Calculated properties

monolayer boron phosphide on a polar monolayer of α-In2Se3-type Ga2S3, 2×2 on √3×√3 cells, rotated by 30°, the polar layer strained to fit, the polar layer's dipole towards boron phosphide, which lies on its fourfold side by optB86b-vdW (remark: not checked against measurements) => interlayer spacing between the facing atomic planes 3.570 Å, electrostatic potential step (vacuum above minus below) 1.409 V
a bilayer of MoSSe (S-Mo-Se from the bottom) on MoSSe (Se-Mo-S from the bottom) in AbA BcB stacking, at -2% biaxial strain, sites lettered from the bottom, anions in capitals by optB86b-vdW (remark: not checked against measurements; sensitive to the choice of valence shells) => interlayer spacing between the facing atomic planes 3.025 Å
bilayer Ga2Te3 in the α-In2Se3 structure with oppositely polarized layers (tetrahedral sides inward, AcBbA BcCaB stacking), stacking notation starts at the bottom, capitals mark anions by rev-vdW-DF2 (remark: not checked against measurements; rough, as the gap is nearly or fully closed; a layer's own planes slip at some shifts, so it may keep its form only by symmetry; sensitive to the choice of valence shells) => interlayer spacing between the facing atomic planes 3.396 Å
a bilayer of PtSSe (S-Pt-Se from the bottom) on PtSSe (Se-Pt-S from the bottom) in AcB CaB stacking, sites lettered from the bottom, anions in capitals by r2SCAN+rVV10 (remark: not checked against measurements) => interlayer spacing between the facing atomic planes 2.822 Å, electrostatic potential step (vacuum above minus below) -96.5 mV, interlayer shear mode of rigid layers 18.6 cm-1, interlayer breathing mode of rigid layers 28.4 cm-1, mean electrostatic potential at the upper layer's atoms minus the lower's -88.2 mV, electron transfer from the lower layer to the upper 3.51 ×10¹² cm⁻²